Simulation summary

| formula | symmetry | functional | min. optical phonon freq. at Γ (imag. as negative) [cm^-1] |
|---|---|---|---|
| Ca₂LaRuO₆ | C2/m, No. 12 | SevenNet-0 (machine-learned potential) | 76.47 |